W (Im-3m), interstitial iodine (I_i) diffusion, p(HI) = p(H2) = 1 bar, assuming a dilute solution and no compound formation by r2SCAN+rVV10 + harmonic transition-state theory on rescaled r2SCAN geometries and vibrations (remark: not checked against measurements; the small cell strains the interstitial, raising its energy; the small cell strains the saddle, raising its energy) -> log10 permeability in atoms/(m·s) at 100 °C -188.9, log10 permeability in atoms/(m·s) at 400 °C -97.4, log10 permeability in atoms/(m·s) at 800 °C -54.8
TaN (P-62m), O migration by the interstitial mechanism, on the way O takes a site of N and pushes that atom out, in the fastest direction, along [001], under 1 bar each of H2O and H2, as if the solution stayed dilute and no compound formed by RPBE + harmonic transition-state theory on rescaled r2SCAN geometries and vibrations (remark: not checked against measurements; a lower path may have been missed) -> log10 permeability in atoms/(m·s) at 100 °C -46.5, log10 permeability in atoms/(m·s) at 400 °C -16.5, log10 permeability in atoms/(m·s) at 800 °C -2.4
RuAl (Pm-3m), Cl migration by the interstitial mechanism, under 1 bar each of HCl and H2, as if the solution stayed dilute and no compound formed by RPBE + harmonic transition-state theory on rescaled r2SCAN geometries and vibrations (remark: not checked against measurements; the small cell strains the saddle, raising its energy) -> log10 permeability in atoms/(m·s) at 100 °C -78.3, log10 permeability in atoms/(m·s) at 400 °C -35.7, log10 permeability in atoms/(m·s) at 800 °C -15.9
Mo (Im-3m), S migration by the interstitial mechanism, under 1 bar of S2, as if the solution stayed dilute and no compound formed by PBEsol + harmonic transition-state theory on rescaled r2SCAN geometries and vibrations (remark: not checked against measurements; the barrier differs much at the rougher settings that chose the path) -> log10 permeability in atoms/(m·s) at 100 °C -26.5, log10 permeability in atoms/(m·s) at 400 °C -7.3, log10 permeability in atoms/(m·s) at 800 °C 1.6